Simulation summary

transition-state theory on optB88-vdW//r²SCAN+rVV10 run on W(110) (clean surface), reaction [C3H8N]* + Hf(NMe2)4 → NMe2* + [C3H8N]Hf(NMe2)3* (Hf(NMe2)4 = tetrakis(dimethylamido)hafnium) at a full inhibitor layer of trimethylamine (bound by NMe3 → C3H8N* + ½ H2; 3.4 per nm²), 1.48 nm² cell, gas at 10 Pa (remark: not checked against measurements; a structure isn't fully relaxed; from a constrained structure, not a true saddle; with estimated vibrations) finished: log10 of the surface reaction rate constant relative to the adsorbed state, k in s⁻¹, T = 250 °C = -15.3
detailed balance with unit sticking on optB88-vdW//rev-vdW-DF2 run on adsorbed WOF3 on Si-terminated tetragonal WSi2(112) (remark: the same calculation in rev-vdW-DF2 missed its lab check on binding energies; some starts fell apart, so it may be short-lived) finished: desorption rate constant at 200 °C, log10(k/s⁻¹) = -16.1, desorption rate constant at 300 °C, log10(k/s⁻¹) = -10.0, desorption rate constant at 400 °C, log10(k/s⁻¹) = -5.8
r²SCAN+rVV10 run on initially bare cubic TaN(100), after adsorbing 5.2 F per nm², 0.77 nm² cell (remark: r2SCAN+rVV10's magnetism here may be an artefact; the starting surface has a lower form) finished: φ = 5.46 eV, ΔWF vs. unmodified surface = 2.34 eV
PBEsol ΔSCF on r²SCAN+rVV10 geometries run on amorphous SiO2 with 4.1 OH per nm², Cl atom (in Cl2Si; bonded to Si; one of 2 alike) of the adsorbed product of the step O-H* + O-SiCl3* → (O)2SiCl2* + HCl (earlier: SiCl4 binds at O-H and loses Cl as HCl), coverage 0.69 per nm² (remark: its lab check passed, but had no case like this; one small patch, and a learned potential made the glass; the surface is metastable, as it has a lower form; the product may have lower forms) finished: Cl 2p3/2 core-level binding energy (CLBE, from the surface's pre-adsorption vacuum level, aligned to one measured peak) = 206.10 eV
r²SCAN+rVV10//rev-vdW-DF2 run on SiH4 adsorbed on Ru(0001) with an Si precoverage of 11.8 nm⁻², 1.02 nm² cell (remark: the same calculation in rev-vdW-DF2 missed its lab check on clean surfaces; an adsorbed state may be short-lived; the layer has a lower arrangement that the search missed) finished: surface binding energy of the adsorbate, E_b (negative if bound) = -0.25 eV
r²SCAN+rVV10 run on TiI4 on amorphous HfO2 with 6.7 OH/nm², coverage 0.84 per nm², intact (remark: one small patch, and a learned potential made the glass) finished: net atoms-in-molecules (Bader) charge on the adsorbate = -0.11 e, adsorption-induced vacuum level shift = 1.30 eV
r2SCAN run on Ge (space group Fd-3m), cleavage through a sheet of interstitial H in the (111) plane, 7.16 H per nm² or 1 per primitive cell of the plane, neutral cell, cut between atomic planes 2.46 Å apart (remark: the electronic state may change as the cut opens; the guests' form in the crystal is probably only metastable) finished: max. atomic magnetic moment (rigid opening displacement δ = 0.65 Å) = 0.20 μ_B, max. atomic magnetic moment (rigid opening displacement δ = 0.9 Å) = 0.23 μ_B, max. atomic magnetic moment (rigid opening displacement δ = 1.4 Å) = 0.26 μ_B, max. atomic magnetic moment (rigid opening displacement δ = 2.2 Å) = 0.28 μ_B, largest local moment μ_max in the unrelaxed, widely separated halves = 0.28 μ_B
rev-vdW-DF2//r²SCAN+rVV10 run on clean Si–Co–Si-terminated CoSi2(111), etch step NF3(g) → F (on 1 Si) + NF2 (near the surface, with no covalent bond to it) (NF3 breaking its N-F bond), 1.10 nm² cell (remark: not checked against measurements) finished: adsorption energy E_ads prior to reaction, with negative values for exothermic adsorption = -0.12 eV
PBEsol run on Mo (space group Im-3m), substitutional Hf on the Mo site at the 1/2⟨111⟩ screw dislocation, Burgers vector 1/2⟨111⟩, line along ⟨111⟩, one defect per 8.1 Å of line finished: Hf nearest-neighbour distance at the dislocation core = 2.7 angstrom, q_Löwdin(Hf) at the dislocation core = -0.15 e, distance of the lowest-energy site from the dislocation core centre = 2.9 angstrom, excess Voronoi volume of the lowest-energy site, evaluated in the undecorated dislocation core = 1.6 %
r²SCAN+rVV10 run on δ-ZnCl2(100), ligand transfer Cl* + H(Me2amd) → Me2amd* + HCl (Me2amd = N,N'-dimethylacetamidinate), which hands Me2amd to a top Zn atom (originally bonded to 4 Cl), 1.82 nm² cell (remark: not checked against measurements; other bonds change too; the product has a lower form) finished: energy of reaction between the separated reactants and the separated products = 1.66 eV
ωB97M-V//ωB97X-D3(BJ) run on the gas-phase oxidative addition Ni(PF3)3 + Si2H6 → Ni(SiH3)2(PF3)3 (remark: this method missed its lab check on transition metals' reaction enthalpies) finished: 298 K reaction enthalpy = -73.3 kJ mol⁻¹, ΔG_r at 1 bar and 100 °C = 4.6 kJ mol⁻¹, ΔG_r at 1 bar and 200 °C = 25.1 kJ mol⁻¹, ΔG_r at 1 bar and 300 °C = 45.5 kJ mol⁻¹, ΔG_r at 1 bar and 400 °C = 65.6 kJ mol⁻¹
transition-state theory on HSE06-D3(BJ)//r²SCAN+rVV10 run on NH2/NH-terminated amorphous Si3N4 (4.3 NH2/nm², 4.3 NH/nm²), reaction N-H* + HfCp(NMe2)3 → N-Hf(C5H5)(NMe2)2* + HNMe2 (HfCp(NMe2)3 = (cyclopentadienyl)tris(dimethylamido)hafnium) at a full inhibitor layer of methanesulfonic acid (bound by MeSO3H + NH2* → CH3SO3* + NH3; 3.4 per nm²), less one molecule per cell,, 1.16 nm² cell, gas at 10 Pa (remark: not checked against measurements; its edge-sharing tetrahedra may be unusually reactive; no saddle was found; one patch of a glass that a learned potential made; the products lie above the transition state; the slab has a lower form; with estimated vibrations) finished: log10 of the fraction of impinging molecules that react at 250 °C = -18.5
r²SCAN+rVV10 run on polar orthorhombic Hf0.5Zr0.5O2 with Ge substituting for 6.25% of the cations, (111) film at +2% biaxial strain, one quasi-random Hf15Zr15Ge2O64 cell, single domain, axis 1 the long one and 3 along the polarization as counted from fluorite (remark: not checked against measurements) finished: piezoelectric constant e31 = -3.59 C/m2, piezoelectric constant e32 = -2.26 C/m2, piezoelectric constant e15 = -0.63 C/m2, piezoelectric constant e24 = 0.75 C/m2
a collision-limit estimate on ωB97M(2)//PBE0-D3(BJ) run on gas-phase reaction Ti(SiMe3)4 → Ti(SiMe3)3 + SiMe3 (remark: not checked against measurements) finished: upper bound on log10(k∞/s⁻¹) at 200 °C = -3.6, upper bound on log10(k∞/s⁻¹) at 300 °C = 0.6, upper bound on log10(k∞/s⁻¹) at 400 °C = 3.4
RPBE-D3//r²SCAN+rVV10 run on WOF4/hydroxylated α-Al2O3(0001), bridging OH density 15.3 nm⁻², coverage 0.73 per nm², intact (remark: not checked against measurements) finished: adsorption energy, negative when adsorption is favourable = -1.21 eV
TASK on r²SCAN geometries run on germanium (space group Fd-3m) substitutionally doped with thallium to 6.8×10²⁰ atoms/cm³ (1.56 atomic percent), neutral dopants in a periodic supercell, undoped r2SCAN lattice parameters, without SOC, CBM taken at L (remark: the same calculation in HSE06 missed its lab check) finished: increase in the optical absorption threshold energy = 0.524 eV, hole optical mass = 0.270 m_e, unscreened plasma energy ħω_p = 1.87 eV
ωB97M-V//ωB97X-D3(BJ) run on gas-phase ion-pair formation e⁻ + Ir(acac)(cod) → Ir(cod)⁺ + acac⁻ + e⁻, acac: acetylacetonato, cod: 1,5-cyclooctadiene (remark: not checked against measurements) finished: thermochemical threshold at 0 K = 8.28 eV
ωB97M-V/SMD//B3LYP-D4 run on aqueous oxidation of the Si-Si bond of SiH3-SiH3 (a cluster model of silicon) by H2O2, 3 further explicit waters, etchant at 1 mol/L, an alternative to the lowest path found, multistep oxidation (remark: this method missed its lab check) finished: overall free-energy barrier ΔG‡ (25 °C, largest climb from the reactants or any earlier minimum) = 139.5 kJ mol⁻¹
r²SCAN+rVV10 run on rock salt GaN with Er on 16.7% of the cation sites, stress-free, one quasi-random Ga40Er8N48 cell finished: cell volume per cation = 21.36 Å3
r²SCAN+rVV10 run on one Sn atom on free-standing pristine monolayer 1H-WSe2, at the transition state for passing through finished: distance of the atom from the monolayer mid-plane = 0.87 angstrom, Q_B(Sn) = 0.71 e, Hirshfeld magnetic moment of Sn = 0.00 μ_B, M_tot = 0 μ_B, shortest Sn-Se distance = 2.43 angstrom, shortest Sn-W distance = 2.54 angstrom
RPBE on rescaled rev-vdW-DF2 geometries run on Sn in place of one Co atom 4.0 Å below the ferromagnetic Co(0001) surface (remark: the same calculation in rev-vdW-DF2 missed its lab check on pure metals) finished: substitution energy (Sn taken from solid α-Sn, Co returned to ferromagnetic solid Co) = 0.85 eV
PBE0-D3(BJ) run on the gas-phase reaction BiMe2(nPr) → BiMe2 + nPr finished: Bi-C bond length to the leaving ligand in the reactant = 2.260 angstrom, overall Wiberg-Mayer bond order between the leaving ligand and the rest of the complex = 0.93, relaxed force constant of the dissociating bond = 176 N/m, Bader charge of the leaving ligand in the reactant = -0.29 e, electronic dissociation energy to frozen fragments = 246 kJ mol⁻¹
HSE06 on r²SCAN+rVV10 geometries run on polar orthorhombic HfO2 with Sn substituting for 12.5% of the cations, stress-free, one quasi-random Hf28Sn4O64 cell, uniform polarization reversal through the tetragonal structure (remark: not checked against measurements; the tetragonal structure is no minimum here, so the path may pass by others) finished: activation barrier for ferroelectric switching = 69.1 meV per formula unit
r²SCAN on HSE06 geometries run on wurtzite GaN (space group P6_3mc), chromium replacing gallium, charge 0, spin 3/2, about C1 symmetry, nucleus: Cr with 4 N at 1.95 to 1.99 Å, part of the defect and with the most spin (remark: transition-metal guests' couplings missed their lab check; the orbital term is left out, and may be large; in a test radical the isotropic part was over 25% off the all-electron value) finished: ⁵³Cr isotropic HFCC a_iso = 17.0 MHz, chromium-53 anisotropic hyperfine coupling T (A∥ = a_iso + 2T) = 4.14 MHz